Q: What does r²SCAN give for the Al surface vacancy at the fcc Al (111) surface (unreconstructed) (remark: this method missed its lab check on pure metals' adatoms)?
A: The migration barrier is 0.60 eV and the activation energy of diffusion, formation plus migration is 1.23 eV.